* TaSi$_{2}$ in P3$_{1}$12, substitutional titanium impurity at the tantalum site, substitution level 1/9: PBEsol DOS within ~0.4 eV of E$_{F}$ 0.305 states/eV per atom
* ScTi$_{2}$VO$_{6}$ in R3, neutral native titanium interstitial, 40-atom supercell: LDA DOS within ~0.4 eV of E$_{F}$ 0.473 states/eV per atom, spin polarization near E$_{F}$ -17.88 %, total spin moment m$_{s}$ of the cell 4.437 μB, largest atomic spin magnetic moment 1.764 μB
* kotulskite (PdTe) in P63/mmc, neutral Pd vacancy, 32-atom cell: r2SCAN DOS within ~0.4 eV of E$_{F}$ 0.514 states/eV per atom
* TiAu4Zn3 in P4/mmm, Cd substituting for Au, 1 in 16: v2-sregTM DOS within ~0.4 eV of E$_{F}$ 0.506 states/eV per atom